With r²SCAN+rVV10, we obtain for GdHBrF [R-3m] a Curie–Weiss θ of -14 K.
With r²SCAN+U, we obtain for Ba2CrSnO6 [I4/mmm] a Curie–Weiss θ of -16 K.